Within DFT-LDA, ordered Al0.125In0.125Ga0.75Te0.5Se0.5 (P1) (remark: doubtful: it includes the strain energy of another functional's geometry) is found to have an alloy formation enthalpy from the Cm parent compounds InGa3Te2Se2 and AlGa3Te2Se2 of 0.053 meV per atom.